First-principles data

Formula & System & Theory & Remark & Result \\
\hline
amorphous SiO$_{2}$ surface with an OH density of 4.1 nm⁻² & reaction O-[C3H9Si]* + Co(iPr-amd)2 → O-Co(iPr-amd)* + [C3H9Si]iPr-amd (Co(iPr-amd)2 = bis(N,N'-diisopropylacetamidinato)cobalt) at a full inhibitor layer of (dimethylamino)trimethylsilane (bound by SiMe3(NMe2) + H* → SiC3H9* + C2H7N; 2.8 per nm²), less one molecule per cell,, 1.45 nm² cell & r²SCAN+rVV10 & an unconfirmed saddle; one patch of a glass that a learned potential made; the slab has a lower form & reacting Si-N distance at the transition state 2.07 Å; reacting Co-O distance at the transition state 2.19 Å; reacting Si-O distance at the transition state 1.95 Å; reacting Co-N distance at the transition state (shorter of two) 2.08 Å; reacting Co-N distance at the transition state (longer of two) 2.14 Å \\
bare copper(111) & reaction Si(OH)(OtBu)3 → Si(OtBu)3* + OH* (Si(OH)(OtBu)3 = tris(tert-butoxy)(hydroxy)silane), 1.48 nm² cell, gas at 10 Pa & transition-state theory on optB88-vdW//r²SCAN+rVV10 & r2SCAN+rVV10 missed its lab check on sticking probabilities; with estimated vibrations & log10 of the rate constant of the reaction from the adsorbed state in s⁻¹ (250 °C) -2.2 \\
Mo(110) with a (2×1) array of threefold-coordinated O adatoms at a coverage of 0.5 ML & reaction MoO2Cl2 → MoOCl2* + O* at a full inhibitor layer of aniline (bound by aniline → C6H6N* + ½ H2; 3.9 per nm²), 1.82 nm² cell, gas at 10 Pa & transition-state theory on optB88-vdW//r²SCAN+rVV10 & not checked against measurements; from a constrained structure, not a true saddle; the product can fall back, so it assumes a further step that takes 1 s; the top may be a constrained point on the way into the layer; with estimated vibrations & log10 of the net rate per site in s⁻¹, ignoring competing reactions (250 °C) -13.7; log10 of the net rate per site in s⁻¹, ignoring competing reactions (400 °C) -13.8; log10 of the net rate per site in s⁻¹, ignoring competing reactions (550 °C) -13.7 \\
amorphous HfO2 with 6.7 OH per nm² & reaction OctSH → C8H17S* + H* (by S-H scission; OctSH = 1-octanethiol), 2.39 nm² cell & r²SCAN+rVV10 & one patch of a glass that a learned potential made; the product is barely a minimum & length of the new H-O bond in the product 1.08 Å; length of the new S-Hf bond in the product 2.70 Å \\
bare W(110) & reaction HfCl4 → HfCl3* + Cl* at a full inhibitor layer of phenol (bound by phenol → C6H5O* + ½ H2; 2.7 per nm²), 1.48 nm² cell & rev-vdW-DF2//r²SCAN+rVV10 & not checked against measurements & reaction energy (from the separated reactants to the adsorbed products) -1.14 eV \\
bare ruthenium(0001) & reaction Hf(NMe2)4 → C8H23HfN4* + H* (by C-H scission; Hf(NMe2)4 = tetrakis(dimethylamido)hafnium) at a full inhibitor layer of 1,3-diisopropylimidazol-2-ylidene (bound by IiPr → C9H15N2* + ½ H2; 1.9 per nm²), less one molecule per cell,, 1.57 nm² cell, gas at 10 Pa & transition-state theory on optB88-vdW//r²SCAN+rVV10 & not checked against measurements; from a constrained structure, not a true saddle; the top may be a constrained point on the way into the layer; with estimated vibrations & log10 of the rate constant of the reaction from the adsorbed state in s⁻¹ (250 °C) 5.9; log10 of the reverse rate constant in s⁻¹ (250 °C) 6.0; log10 of the reaction probability per collision (250 °C) -1.6 \\
clean TiN (100) facet & RuO4 adsorbed on a full inhibitor layer of butanoic acid (bound by nPrCOOH → C4H7O2* + ½ H2; 5.6 per nm²), 1.78 nm² cell & r²SCAN+rVV10 & the adsorbed precursor is ionized, so this holds only at about one per cell & shortest distance from the molecule's O to an inhibitor's H 2.24 Å; height of the precursor's Ru above the undisturbed layer's top heavy atom 0.6 Å; net Bader charge of the adsorbed molecule -0.67 e \\
amorphous Ta2O5 with 4.7 OH per nm², carrying the product of O-H* + MoCp2H2 → O-MoH(C5H5)2* + H2 & reaction MoH(C5H5)2* + H2 → MoH2(C5H5)2* + H* (with that H on an atom that held the fragment, and then MoC10H12 leaves to the gas), 1.27 nm² cell, gas at 10 Pa & transition-state theory on optB88-vdW//r²SCAN+rVV10 & not checked against measurements; a lower path may exist; one patch of a glass that a learned potential made; the precursor's own reaction is doubtful; the slab has a lower form & Arrhenius activation energy of the reaction from the adsorbed state (250 °C) 1.12 eV; log10 of the rate constant of the reaction from the adsorbed state in s⁻¹ (250 °C) 0.8; log10 of the reverse rate constant in s⁻¹ (250 °C) 2.9; log10 of the reaction probability per collision (250 °C) -12.1 \\
Si0.5Ge0.5(100)-(2×1), with one H on each dimer atom & reaction Ge-H* + Ru(EtCp)2 → Ge-Ru(EtCp)* + EtCpH (Ru(EtCp)2 = bis(ethylcyclopentadienyl)ruthenium), 1.22 nm² cell, gas at 10 Pa & transition-state theory on rev-vdW-DF2//r²SCAN+rVV10 & not checked against measurements; one random arrangement of the alloy & Arrhenius activation energy of desorption of the gaseous product (250 °C) 1.23 eV; log10 of the rate constant of desorption of the gaseous product in s⁻¹ (250 °C) 7.8 \\
amorphous WO3 with 4.1 OH per nm² (a model of tungsten's native oxide), carrying the product of O-H* + Mo(NMe2)4 → O-Mo(NMe2)3* + HNMe2 & reaction Mo(NMe2)3* + H2 → MoH(NMe2)2* + HNMe2, 1.46 nm² cell, gas at 10 Pa & transition-state theory on rev-vdW-DF2//r²SCAN+rVV10 & not checked against measurements; one patch of a glass that a learned potential made; the precursor's own reaction is doubtful & log10 of the net rate per site in s⁻¹, ignoring competing reactions (150 °C) -8.6; log10 of the net rate per site in s⁻¹, ignoring competing reactions (250 °C) -6.5; log10 of the net rate per site in s⁻¹, ignoring competing reactions (350 °C) -5.1; log10 of the net rate per site in s⁻¹, ignoring competing reactions (450 °C) -4.1 \\
bare C54-TiSi$_{2}$(001) slab & reaction C6H9* + H2 → hexyne + H* at a full inhibitor layer of 3-hexyne (bound by hexyne → C6H9* + H*; 2.6 per nm²), 1.57 nm² cell, gas at 10 Pa & transition-state theory on optB88-vdW//r²SCAN+rVV10 & r2SCAN+rVV10 missed its lab check on layers' densities and losses; other bonds change too; the slab has a lower form & log10 of the net rate per site in s⁻¹, ignoring competing reactions (150 °C) -13.3; log10 of the net rate per site in s⁻¹, ignoring competing reactions (250 °C) -9.0; log10 of the net rate per site in s⁻¹, ignoring competing reactions (350 °C) -6.1; log10 of the net rate per site in s⁻¹, ignoring competing reactions (450 °C) -4.1 \\
amorphous Al2O3 with 7.2 OH per nm², carrying the product of O-H* + RuCpEt(CO)2 → O-RuEt(CO)2* + CpH & H2 adsorbed, 1.11 nm² cell & transition-state theory on r²SCAN+rVV10 & not checked against measurements; one patch of a glass that a learned potential made; the precursor's own reaction is doubtful; the slab has a lower form & log10 of the prefactor of molecular desorption in s⁻¹ (250 °C) 12.4; log10 of the rate constant of molecular desorption in s⁻¹ (150 °C) 12.9; log10 of the rate constant of molecular desorption in s⁻¹ (250 °C) 12.8; log10 of the rate constant of molecular desorption in s⁻¹ (350 °C) 12.7; log10 of the rate constant of molecular desorption in s⁻¹ (450 °C) 12.7 \\
bare cobalt(0001) & reaction [C4H10O3P]* + Ru(tmm)(CO)3 → [C4H10O3P]Ru(tmm)(CO)2* + CO (Ru(tmm)(CO)3 = tricarbonyl(trimethylenemethane)ruthenium) at a full inhibitor layer of butylphosphonic acid (bound by BuPO3H2 → PC4H10O3* + ½ H2; 5.4 per nm²), less one molecule per cell,, 1.47 nm² cell & r²SCAN+rVV10 & not checked against measurements; an unconfirmed saddle; the top may be a constrained point on the way into the layer & transition-state energy (relative to the separated reactants) 2.79 eV; activation barrier (from the adsorbed state) 3.34 eV \\
hydroxylated h-La$_{2}$O$_{3}$(0001) with 10.0 OH nm⁻² & bis(ethylcyclopentadienyl)ruthenium adsorbed on a full inhibitor layer of aniline (bound by aniline + OH* → C6H6N* + H2O; 3.3 per nm²), less one molecule per cell,, 1.20 nm² cell & transition-state theory on optB88-vdW//r²SCAN+rVV10 & not checked against measurements; the slab has a lower form; the surface has many forms, and lower ones may exist; with estimated vibrations & Arrhenius activation energy of molecular desorption (250 °C) 1.04 eV; log10 of the rate constant of molecular desorption in s⁻¹ (150 °C) 5.9; log10 of the rate constant of molecular desorption in s⁻¹ (250 °C) 8.2; log10 of the rate constant of molecular desorption in s⁻¹ (350 °C) 9.8 \\
distorted bare cubic TaN(100) surface & tris(acetylacetonato)ruthenium adsorbed, 1.54 nm² cell & r²SCAN+rVV10 & not checked against measurements; a structure isn't fully relaxed; crowded by its periodic images; the adsorbed molecule has a nearly broken bond; the ideal slab's distortion is peculiar to this cell & molecular adsorption energy (negative if bound) -7.07 eV \\
a-Si$_{3}$N$_{4}$ with an areal density of 4.3 per nm² for NH$_{2}$ and 4.3 per nm² for NH & bis(ethylcyclopentadienyl)ruthenium adsorbed on a full inhibitor layer of pinacolborane (bound by HBpin + H* → BC6H12O2* + H2; 1.7 per nm²), 1.16 nm² cell, gas at 10 Pa & transition-state theory on ωB97M-V//r²SCAN+rVV10 & not checked against measurements; one patch of a glass that a learned potential made; the slab has a lower form; with estimated vibrations & log10 of the equilibrium fractional coverage by the intact molecule, ignoring reactions (250 °C) -6.5 \\
bare Cu(111) vs. methylated a-SiO$_{2}$ as a SiOCH model (2.8 nm⁻² Si-CH$_{3}$, 1.4 nm⁻² OH) & initial uptake of Si(NCO)4 with no inhibitor, precursor at 10 Pa & transition-state theory on r²SCAN+rVV10 (no better than guessing on published processes) & this method missed its lab check on sticking probabilities; first steps on ideal surfaces, not a film's selectivity; one patch of a glass that a learned potential made; the limits are for a further step that takes 1 s or no time; the slab may have a lower form; this approach missed its lab check on selectivity; uptake on Cu(111) may be too high & lower limit of log10 of the uptake rate on Cu(111) over that on SiOCH (350 °C) 0.6; upper limit of log10 of the uptake rate on Cu(111) over that on SiOCH (350 °C) 2.5 \\